Computed values

| compound | symmetry | case | functional | remark | result |
|---|---|---|---|---|---|
| MoCl2* dissociation to MoCl* + Cl* over the hexagonal MoSi2(10-11) surface with Si termination | - | - | rev-vdW-DF2 | this method puts whole depositions too far uphill; a bond is so stretched that an adsorbate may be little more than its pieces | reaction energy (each species adsorbed separately) -0.35 eV |
| OH/H-terminated Si(100)-(2×1), one OH and one H per dimer with the OH all on one side of the row, with 2.5 OH per nm² replaced by F | - | reaction OH(surface) + 1/2 F2(g) → F(surface) + 1/2 O2(g) + 1/2 H2(g), lateral cell area of 1.18 nm² | RPBE//r2SCAN+rVV10 | r2SCAN+rVV10 missed its lab check on metals | mean reaction energy (from zero up to this coverage) -0.73 eV |
| a-Si2N2O with NH2, OH and NH surface densities of 1.7, 3.4 and 3.4 nm⁻² | - | reaction O-H* + Ge2H6 → O-GeH2(GeH3)* + H2, lateral cell area: 1.18 nm² | ωB97M-V//r2SCAN+rVV10 with a CCSD(T) cluster correction | not checked against measurements; its edge-sharing tetrahedra may be unusually reactive; one patch of a glass that a learned potential made; the slab has a lower form | reaction energy (from the separated reactants to the adsorbed products) -0.32 eV; reaction energy (from the separated reactants to the separated products) -0.26 eV; desorption energy of the gaseous product 0.06 eV |
| the aqueous cleavage of the Si-Ge bond of Si(GeH3)(OH)2-GeH3 (a cluster model of SiGe) by NH2O⁻ | - | 3 further explicit waters, etchant at 1 mol/L, associative path | LC-ωPBE-D3(BJ)/SMD//B3LYP-D4 | this method missed its lab check | Gibbs energy of the reactant complex relative to the separated reactants (25 °C) -23.9 kJ/mol; Gibbs energy of the first transition state relative to the separated reactants (Si-O forms and H transfer, 25 °C) 15.4 kJ/mol; Gibbs energy of the first intermediate relative to the separated reactants (adduct, 25 °C) -2.8 kJ/mol; Gibbs energy of the second transition state relative to the separated reactants (Si-Ge breaks, 25 °C) 11.5 kJ/mol; Gibbs energy of the second intermediate relative to the separated reactants (with the bond broken and a new group on the center, 25 °C) -15.9 kJ/mol; Gibbs energy of the third transition state relative to the separated reactants (H transfer, 25 °C) -9.9 kJ/mol |
| alpha-aluminum oxide | - | mercury-for-aluminum substitution, most stable geometry for each charge state | DD-r2SCAN | the supercell may bias an open shell's anisotropy; not checked against measurements | lowest principal value of the elastic dipole (positive if it expands the crystal) (charge 0) 17.2 eV; middle principal value of the elastic dipole (positive if it expands the crystal) (charge 0) 20.5 eV; highest principal value of the elastic dipole (positive if it expands the crystal) (charge 0) 26.7 eV |
| amorphous indium gallium oxide with an atomic In:Ga ratio of 1:1 | - | O atom (bonded to 2 In and 1 Ga; 3.91 Å from the defect) at interstitial H (charge +1; as a hydroxyl; nearest metals Ga at 2.4 Å, In at 2.7 Å, In at 2.8 Å, Ga at 3.1 Å and Ga at 3.3 Å) | LAK on r2SCAN geometries | such values missed their lab check; a learned potential made the glass | quadrupole coupling C_Q of ¹⁷O 4.57 MHz |
| slab model of the monoclinic ZrO2 (010) surface (P21/c, free-standing, 6 cation layers) | - | HCl coverage of 1 per 27 Å² on each side | PBEsol on r2SCAN+rVV10 geometries | not checked against measurements; sensitive to the arrangement of H | magnitude of the difference between its faces' vacuum levels 0.00 eV |
| Co | Fm-3m | free-standing 0.8 nm thick (111) film, 4 atomic layers | r2SCAN on rescaled PBEsol geometries | a lower magnetic state may have been missed | largest atomic magnetic moment 1.90 μB; lowest atomic magnetic moment (negative if opposed to the largest) 1.88 μB; net sum of the atomic magnetic moments (per 4-atom cell) 7.56 μB |
| m-phase HfO2 (P21/c) with a titanium content of 6.25% of all cations | - | lattice-matched to the polar phase's (111) plane under -2% biaxial strain, own minimum-energy orientation, cation disorder from a single Hf30Ti2O64 SQS | r²SCAN | not checked against measurements; the monoclinic phase is strongly distorted | mean static permittivity (at fixed strain) 21.5; static permittivity normal to the film (at fixed strain, with its long axis at about 55° to the film's normal, its twofold axis at about 55° to the film's normal and the normal within its acute angle) 20.1; mean optical permittivity 4.64; lowest principal static permittivity (at fixed strain) 15.2; middle principal static permittivity (at fixed strain) 21.3; highest principal static permittivity (at fixed strain) 28.0 |
| wurtzite Ga0.75Sc0.25N with Al on 16.7% of the cation sites | - | stress-free, one quasi-random Ga28Sc12Al8N48 cell | r2SCAN+rVV10 | - | density 4.943 g/cm³; effective polar phonon frequency (perpendicular to c) 561 cm-1; effective polar phonon frequency (along c) 488 cm-1 |
| dissociative electron attachment to gas-phase SiClI2 yielding Cl⁻ and SiI2 | - | - | CCSD(T)//ωB97X-D3(BJ) | not checked against measurements | thermochemical threshold energy at 0 K -0.64 eV |
| cubic diamond (carbon) | - | technetium at a substitutional site, most stable geometry for each charge state | HSE06 | - | change in formation energy at a hydrostatic volume change of -1.5% (charge -1, Fermi level at the valence band top) 586 meV; change in formation energy at a hydrostatic volume change of +1.5% (charge -1, Fermi level at the valence band top) -572 meV; change in formation energy at -2% biaxial strain in the (001) plane in the most favourable orientation (charge -1, Fermi level at the valence band top) 1244 meV; change in formation energy at +2% biaxial strain in the (001) plane in the most favourable orientation (charge -1, Fermi level at the valence band top) -1579 meV; change in formation energy at -1% strain under uniaxial stress along [110] in the most favourable orientation (charge -1, Fermi level at the valence band top) 286 meV; change in formation energy at +1% strain under uniaxial stress along [110] in the most favourable orientation (charge -1, Fermi level at the valence band top) -396 meV |
| gallium arsenide | - | hydrogen interstitial, 1×10²⁰ cm⁻³ of defects in the +1 charge state, neglecting phonon-carrier scattering | r2SCAN + T-matrix and Boltzmann transport | this method missed its lab check on dopants that give free carriers; the defect's scattering is probably a little low; rough, as an atom is too loosely held to be harmonic | mean phonon-defect scattering rate (0.5 THz) 0.046 ns⁻¹; mean phonon-defect scattering rate (1 THz) 1.2 ns⁻¹; mean phonon-defect scattering rate (1.5 THz) 22 ns⁻¹; mean phonon-defect scattering rate (2 THz) 55 ns⁻¹; mean phonon-defect scattering rate (3 THz) 25 ns⁻¹; mean phonon-defect scattering rate (4 THz) 4.1 ns⁻¹ |
| aqueous-phase reaction of HF plus HCl with the low-k SiCOH model cluster Si(CH3)(OH)2–OSiH3 that breaks the Si–O bond | - | 3 additional explicit water molecules, 1 M preassociated etchant, associative pathway | ωB97M-V/C-PCM//B3LYP-D4 | this method missed its lab check | Gibbs energy of the product complex relative to the separated reactants (25 °C) 0.9 kJ/mol |
| α-cristobalite SiO2(101) with 4.9 single silanols per nm² | - | C atom (in a molecule with no bond to the surface; bonded to 2 H, C and P) of intact adsorbed BuPO3H2, coverage 0.61 per nm² | PBEsol ΔSCF on r2SCAN+rVV10 geometries | not checked against measurements | core-level C 1s binding-energy shift (relative to C bonded to 2 H, C and P in gaseous BuPO3H2) -0.13 eV |
| otherwise clean Ge(001)-2×1 | - | reaction H* + H* → H2(g) (recombinative desorption) at the two atoms of one dimer (Ge-H and Ge-H), 2.56 nm² cell | rev-vdW-DF2//r2SCAN+rVV10 | not checked against measurements; other bonds change too; the surface rearranged as it relaxed | reaction energy (to the separated products) 0.82 eV; reaction energy (to the adsorbed products, before desorption) 0.76 eV; desorption energy of the gaseous product 0.06 eV |
| F_O in amorphous Ga-Zn oxide (Ga:Zn = 1:1) | - | O site originally coordinated by two Ga at 1.83 and 1.88 Å and one Zn at 1.99 Å | DD-PBE0 | a learned potential made the glass; not checked against measurements; one site in one model | reaction energy of filling the O vacancy (negative if favourable) (from ½F2, charge 0 when empty and +1 when filled, Fermi level at the conduction band minimum) -3.51 eV; reaction energy of filling the O vacancy (negative if favourable) (from ½F2, charge +2 when empty and +1 when filled, Fermi level at the conduction band minimum) -5.90 eV |
| gaseous Ga(CH2tBu)Cl2 | - | - | PBE0-D3(BJ) | - | dipole moment 3.44 D; HOMO energy -8.32 eV; calculated HOMO-LUMO gap 7.21 eV; zero-point energy 398.9 kJ/mol; standard entropy at 298 K 446 J/(mol K); harmonic wavenumber of the strongest infrared band 420 cm-1 |
| amorphous HfO2 film surface with an areal OH density of 6.7/nm² | - | reaction Ru(EtCp)2 → Ru(EtCp)* + EtCp* (Ru(EtCp)2 = bis(ethylcyclopentadienyl)ruthenium), lateral cell area: 1.19 nm² | optB88-vdW//r2SCAN+rVV10 | r2SCAN+rVV10 missed its lab check on barriers; one patch of a glass that a learned potential made; the saddle may be that of another motion | transition-state energy (relative to the separated reactants) 1.61 eV |
| SiH3SiH2 on Si-terminated NbSi2(10-12) | - | - | rev-vdW-DF2 | some starts fell apart, so it may be short-lived | shortest bond from adsorbate Si to surface Si 2.31 Å; shortest bond from adsorbate Si to surface Nb 2.61 Å; shortest bond from adsorbate H to surface Nb 1.90 Å; longest Si-H bond length within the adsorbate 1.74 Å; Si-Si bond length within the adsorbate 2.56 Å |
| dissociative attachment process e + CrO(OH) → O + Cr(OH)⁻ in the gas phase | - | - | ωB97M-V//ωB97X-D3(BJ) | not checked against measurements; unsure, as CCSD(T) disagrees | thermochemical threshold energy at 0 K 4.34 eV |
| interstitial nickel within the layer of free-standing single-layer 2H-MoS2 | - | - | HSE06 | a further charge may be stable | highest stable charge 1 e; lowest stable charge 0.00 e |
| an adlayer of TaCp on Si-terminated TaSi2(10-12) | - | 1.53 nm² cell | rev-vdW-DF2 | not checked against measurements; the surface itself rearranges | mean formation energy per adsorbate (2.0 per nm², against Ta(s), CH4(g) and H2(g)) 3.71 eV; mean formation energy per adsorbate (2.6 per nm², against Ta(s), CH4(g) and H2(g)) 3.87 eV; mean formation energy per adsorbate (3.3 per nm², against Ta(s), CH4(g) and H2(g)) 4.10 eV; mean formation energy per adsorbate (3.9 per nm², against Ta(s), CH4(g) and H2(g)) 4.35 eV |
| reaction [WO2(O2)(OH)]⁻(aq) ⇌ [WO3(O2)]²⁻(aq) + H⁺(aq) | - | ligand, in any protonation state: peroxide | ωB97M-V/SMD//B3LYP-D4 with 12 explicit outer waters | this method missed its lab check; the method's mean absolute error on like measurements is 1.6 log units | pKa at 25 °C 5.5; standard Gibbs energy of reaction at 25 °C 31.6 kJ/mol |